DFT results

HSE06 ΔSCF on r2SCAN geometries predicts that the nitrogen–gallium complex (Nᵢ–Ga_Al) in aluminum nitride (AlN) (charge -3, atom: Al with 5 N at 1.85 to 2.06 Å, 2.0 Å from the defect) (remark: such values missed their lab check, which had only other elements) has a core-level Al 2p binding-energy shift (relative to the perfect crystal) of -1.96 eV.

PBEsol ΔSCF on HSE06 geometries predicts that an Al atom (bonded to 5 O at 1.81 to 1.98 Å and 1 F at 2.10 Å; bonded to the added F; 1.8 Å into the amorphous Al2O3 from the interface at the Ga face (0001) of Al0.25Ga0.75N) at an O vacancy with added F (charge +1; 0.8 Å into the amorphous Al2O3 from the interface at the Ga face (0001) of Al0.25Ga0.75N) in a stack of Al2O3 on Al0.25Ga0.75N(0001) (remark: atoms' shifts narrowly missed their lab check; one small model of the interface; the glass has partly ordered; the frozen core made Al's shifts 12% off in test molecules) has a core-level Al 2p binding-energy shift (relative to the same atom without the defect) of 0.85 eV, an initial-state part of the Al 2p shift (relative to the same atom without the defect) of 0.79 eV and a final-state (screening) part of the Al 2p shift (relative to the same atom without the defect) of 0.06 eV.

PBEsol ΔSCF on HSE06 geometries gives an Al atom (bonded to 2 O at 1.74 to 1.78 Å and 1 C at 1.90 Å; 2.9 Å from the defect's centre; 0.4 Å into the amorphous Al2O3 from the interface at the C face (000-1) of 4H-SiC) at an O vacancy (charge +2; 1.8 Å into the amorphous Al2O3 from the interface at the C face (000-1) of 4H-SiC) in a stack of Al₂O₃/4H-SiC(0001) (remark: atoms' shifts narrowly missed their lab check; one small model of the interface; includes a wider rearrangement of the stack; atoms move off their sites; the frozen core made Al's shifts 12% off in test molecules) a core-level Al 2p binding-energy shift (relative to the mean line inside the amorphous Al2O3 without the defect) of 0.09 eV, an initial-state part of the Al 2p shift (relative to the mean line inside the amorphous Al2O3 without the defect) of 0.90 eV and a final-state (screening) part of the Al 2p shift (relative to the mean line inside the amorphous Al2O3 without the defect) of -0.81 eV.